| Compound | Space group | Functional | Result |
|---|---|---|---|
| Sr2GeO4 | Fddd, #70 | r²SCAN | √⟨u²⟩ per Cartesian component for Sr at 298 K 0.091 Å; √⟨u²⟩ per Cartesian component for Ge at 298 K 0.079 Å; √⟨u²⟩ per Cartesian component for O at 298 K 0.103 Å |
| Na2MoO4 | Fd-3m | r²SCAN | √⟨u²⟩ per Cartesian component for Na at 298 K 0.109 Å; √⟨u²⟩ per Cartesian component for Mo at 298 K 0.080 Å; √⟨u²⟩ per Cartesian component for O at 298 K 0.103 Å |
| NbIrSi | Pnma, #62 | r²SCAN | √⟨u²⟩ per Cartesian component for Nb at 298 K 0.058 Å; √⟨u²⟩ per Cartesian component for Ir at 298 K 0.052 Å; √⟨u²⟩ per Cartesian component for Si at 298 K 0.059 Å |
| ordered MgSe0.5S0.5 | P3m1, #156 | r²SCAN | √⟨u²⟩ per Cartesian component for Mg at 298 K 0.117 Å; √⟨u²⟩ per Cartesian component for Se at 298 K 0.111 Å; √⟨u²⟩ per Cartesian component for S at 298 K 0.107 Å |
| Sr2AgSbO6 | P2_1/c, #14 | r²SCAN | √⟨u²⟩ per Cartesian component for Ag at 298 K 0.072 Å; √⟨u²⟩ per Cartesian component for Sr at 298 K 0.092 Å; √⟨u²⟩ per Cartesian component for Sb at 298 K 0.067 Å; √⟨u²⟩ per Cartesian component for O at 298 K 0.096 Å |
| C4H10N2O10Zn | C2/c, #15 | r²SCAN+rVV10 | √⟨u²⟩ per Cartesian component for N at 298 K 0.151 Å; √⟨u²⟩ per Cartesian component for H at 298 K 0.194 Å; √⟨u²⟩ per Cartesian component for Zn at 298 K 0.135 Å; √⟨u²⟩ per Cartesian component for C at 298 K 0.143 Å; √⟨u²⟩ per Cartesian component for O at 298 K 0.175 Å |
| SrNi2Fe(PO4)3 | Imma, #74 | r²SCAN+U | √⟨u²⟩ per Cartesian component for Sr at 298 K 0.089 Å; √⟨u²⟩ per Cartesian component for Ni at 298 K 0.070 Å; √⟨u²⟩ per Cartesian component for Fe at 298 K 0.064 Å; √⟨u²⟩ per Cartesian component for P at 298 K 0.062 Å; √⟨u²⟩ per Cartesian component for O at 298 K 0.080 Å |
| CaNb3O6 | Immm, #71 | r²SCAN | √⟨u²⟩ per Cartesian component for Ca at 298 K 0.081 Å; √⟨u²⟩ per Cartesian component for Nb at 298 K 0.056 Å; √⟨u²⟩ per Cartesian component for O at 298 K 0.073 Å |